Task: estimate the r2SCAN+rVV10 result for the 2D heterostructure MoTe2/ZrS2 (remark: unreliable, as it has next to no gap).
Answer: binding energy 15.8 meV/Å², spacing 3.57 Å and interface dipole -0.243 eV

Task: estimate the r2SCAN+rVV10 with HSE06 band edges result for tetragonal LaCuOSe(102) with a tetragonal InGaAs2(100) [zincblende (110)] overlayer.
Answer: valence offset (film less substrate) 0.494 eV and conduction offset (film less substrate) -1.57 eV

Q: What does r2SCAN+rVV10 with HSE06 band edges give for cubic GaAs(100) with an orthorhombic In4Se3(010) overlayer?
A: The valence offset (film less substrate) is 0.701 eV and the conduction offset (film less substrate) is 0.0183 eV.

Task: estimate the r2SCAN+rVV10 result for lithium niobate-type LiTaO3(10−10) covered by Pt(111) (remark: this method failed a lab check: a work of adhesion's change between two substrates).
Answer: work of separation 1.24 J/m², work of adhesion (at most twice the metal's surface energy) 1.24 J/m² and contact angle 114 degrees

Task: estimate the r2SCAN+rVV10 result for hexagonal Ru(0001) on β-BeO2H2(101).
Answer: shortest distance across 2.15 Å and interface dipole 1.56 eV

Task: estimate the DFT-r2SCAN result for Si(001) contacted by PtSi, with Li segregation.
Answer: interface energy 0.488 J/m²

Q: What does r2SCAN+rVV10 give for hexagonal NiAs(10-10) on orthorhombic Ba2ZnAs2(010) (remark: this method failed a lab check: work of separation)?
A: The work of separation is 0.817 J/m².

Q: What does HSE06 + SOC give for the CdSe0.0625Te0.9375/CdS0.125Te0.875 heterojunction on CdTe(001)?
A: The electron barrier from the first layer into the second is -0.104 eV, the hole barrier from the first layer into the second is 0.00432 eV, the calculated first layer's gap is 1.20 eV and the calculated second layer's gap is 1.10 eV.

Q: What does r2SCAN+rVV10 with HSE06 band edges give for orthorhombic MoO3(100) with a monoclinic SrGeO3(100) overlayer, coincidence cell 2?
A: The valence offset (film less substrate) is 1.93 eV and the conduction offset (film less substrate) is 4.00 eV.

Task: estimate the r2SCAN with HSE06 band edges result for Ge(001) contacted by Yb.
Answer: electron barrier 0.261 eV and hole barrier 0.392 eV

Task: estimate the r2SCAN+rVV10 with HSE06 band edges result for Fm-3m Li2O(111) on Fd-3m Si(111), fit 2.
Answer: valence offset (film less substrate) -3.48 eV and conduction offset (film less substrate) 2.08 eV

Task: estimate the r2SCAN+rVV10 result for monoclinic Ti6C5 [C2/m].
Answer: work of adhesion to Cu(111) by r2SCAN+rVV10 2.59 J/m², energy of the interface with Cu(111) by r2SCAN+rVV10 1.53 J/m² and wetting ratio with Cu(111) by r2SCAN+rVV10 0.695